Simulation summary

According to r2SCAN, the LiUN2 (001) surface in I41/amd, No. 141 (11.0 Å thick film) has a largest spin moment on one atom of 1.096 μB.